[TeO$_2$F(OH)]²⁻(aq), sawhorse structure, 2S + 1 = 1 / ωB97M-V/SMD//B3LYP-D4 with no outer waters / Wiberg bond order of the Te–F bond: 0.26 / Wiberg bond order between Te and the oxo ligand: 0.98 / Wiberg index W_Te–OH: 0.48